DFT results

[DFT (LDA)] Zn2PbO4 (Fd-3m, No. 227): calculated energy band gap = 0.00 eV